* cesium potassium gold chloride (CsK₃AuCl₃) (Pm-3m): DFT-LDA K₄AuCl₃–Cs₄AuCl₃ mixing energy (Pm-3m endmembers as reference) 35.56 meV atom⁻¹, ν_VRH 0.312, polycrystalline longitudinal elastic wave velocity v_l 2.999 km/s, transverse sound velocity v_t of the polycrystalline aggregate 1.568 km/s, Debye temperature Θ_D from the average sound velocity 163.6 K